PBEsol run on hydroxylated α-cristobalite SiO2(101) (single silanols, 4.9 OH/nm²), band of the symmetric C-H stretch of CH3 bonded to Al (2 modes per cell) at the reacting site after the step O-SiMe3* + AlMe3 → O-AlMe2* + SiMe4 (earlier: SiMe3(NMe2) binds at O-H and loses NMe2 as HNMe2), 1.6 nm² cell (remark: such values missed their lab check in r2SCAN+rVV10; the product may have lower forms) finished: intensity-weighted average harmonic wavenumber = 2919 cm⁻¹
HSE06 on r2SCAN geometries run on amorphous mixed oxide of indium, gallium and zinc in the atomic proportions 2:1:2, Ga atom (bonded to 4 O; 3.57 Å from the defect) (the lower in coupling of 2 such) at an O vacancy (charge 0; the missing O was bonded to 2 In and 1 Zn; nearest metals In at 1.7 Å, In at 1.9 Å, Zn at 2.0 Å, Zn at 2.9 Å and Ga at 3.6 Å) (remark: such values missed their lab check; a learned potential made the glass) finished: quadrupole interaction constant C_Q of the ⁷¹Ga nucleus = -17.1 MHz
r2SCAN on r2SCAN+rVV10 geometries run on bare, unpassivated (111) Cu2O, Hf atom (in C13H17HfO; bonded to O and 10 C, and to O of the surface) of reacted Hf(MeCp)2Me(OMe) (split into C13H17HfO (on O) and CH3 (on Cu)), coverage 0.81 per nm² (remark: another termination may be more stable; the surface is metastable, as it has a lower form; includes a rearrangement of the slab; other products may be lower; less sure, as electrons probably drifted into a level that the hole pulls down) finished: Bader charge of Hf with the core hole (hole charge included) = 2.24 e, core-hole-induced increase in the adsorbate's Bader electron count (overestimates CT) = 0.29
r2SCAN run on VSi2 (P6_222), C40 structure, in shear on (11-21) along [-12-1-3], other stresses relaxed finished: d(V–Si) of the most stretched bond at shear strain γ = 17.5% = 2.892 Å, d(V–Si) of the most stretched bond at shear strain γ = 21% = 3.013 Å, d(V–Si) of the most stretched bond at shear strain γ = 22.8% = 3.080 Å, d(V–Si) of the most stretched bond at shear strain γ = 24.5% = 3.171 Å
HSE06 on r2SCAN+rVV10 geometries run on Hf0.5Zr0.5O2 (polar orthorhombic Pca2₁) doped with Sr on 3.12% of the cation sublattice and charge-balanced by vacancies on 1.56% of O sites, (111) film at +3% biaxial strain, one quasi-random Zr16Hf15SrO63 cell, uniform polarization reversal with oxygen crossing the cation planes, through Pbcm (remark: not checked against measurements) finished: ΔEsw (switching barrier) = 184.6 meV per formula unit
rev-vdW-DF2 run on reaction Co(iPr-amd)2* → Co(CH3CH(CH3)NC(CH2)NCH(CH3)CH3)(iPr-amd)* + H* on Si-terminated CoSi2(111) precovered with 0.7 iPr-amd per nm², 1.49 nm² cell, iPr-amd: N,N'-diisopropylacetamidinate (remark: the barrier may be far too high, as the path may not begin at the reactant's lowest pose) finished: d(C–H) at the transition state for the bond being cleaved = 1.73 Å, magnitude of the imaginary vibrational wavenumber at the saddle point, slab kept rigid = 973 cm⁻¹, q_Bader(ads) at the TS = -0.16 e, change in forward activation energy on including zero-point energy = -0.32 eV
rev-vdW-DF2 run on W_3 cluster on the clean GaN(10-10) surface, lowest form found, unreacted with the surface (remark: the same calculation in r2SCAN+rVV10 missed its lab check; the intact adatom is only metastable) finished: energy released per atom when isolated adatoms aggregate into the cluster (positive if exothermic) = 0.85 eV
PBE0-D3(BJ)//ωB97X-D3(BJ) run on gas-phase ligand exchange between CuCl and GeH4 to form CuH and GeH3Cl (remark: not checked against measurements; the saddle lies below the separated products) finished: activation enthalpy at 298 K relative to the separated reactants on the singlet surface = 5.5 kJ mol⁻¹
r2SCAN run on amorphous Ga-Zn-O with Ga:Zn = 1:1, H atom (of a hydroxyl; nearest O at 0.984 and 1.98 Å; its O has Zn at 1.96 Å (which has 3 O), Zn at 2.13 Å (4 O), Zn at 2.25 Å (4 O)) at an O vacancy holding two H (charge +2; as one H on metal and a hydroxyl; the missing O was bonded to 1 Ga and 2 Zn; nearest metals Ga at 1.7 Å, Zn at 2.1 Å, Zn at 2.1 Å, Zn at 2.9 Å and Zn at 3.8 Å) (remark: such values missed their lab check, which had only other elements; a learned potential made the glass) finished: ²H quadrupole coupling C_Q (eQV_zz/h) = 0.242 MHz, asymmetry parameter of the nuclear quadrupole interaction = 0.02
r2SCAN + a Boltzmann size-effect model run on Cu2Lu (Imma), (111) top surface, current along [1-10], single crystal with fully diffuse surfaces (remark: not checked against measurements; its bulk resistivity comes from a calculation that missed its lab check) finished: 295 K resistivity of a square nanowire, 5 nm × 5 nm cross-section = 48.9 μΩ·cm, 295 K resistivity of a square nanowire, 10 nm × 10 nm cross-section = 33.3 μΩ·cm, 295 K resistivity of a square nanowire, 20 nm × 20 nm cross-section = 25.6 μΩ·cm
HSE06 run on c-Si, Bi(Si)–Si(i) pair, net spin 0 μB at charge +1 and 1 μB at charge 0, in a metastable form at charge 0 (remark: such barriers missed their lab check, and real ones can be far lower) finished: Eb (Marcus), electron capture, q = +1 = 0.05 eV
r2SCAN run on clean Ge(100)-p(2×2) buckled-dimer surface after addition of 3.1 Cl atoms per nm², recoil ejection of GeCl from the surface, kick along the outward normal to the group GeCl as a whole, which has 3 Ge-Ge bonds to the surface and whose Ge lies 2.03 Å below the highest atom, 1.28 nm² cell at 0 K (remark: Bader's method divides the host's own bonds unreliably) finished: q_Bader of the kicked Ge (before the kick) = 0.47 e, mean Bader charge on the bonded Ge neighbors before the kick = 0.13 e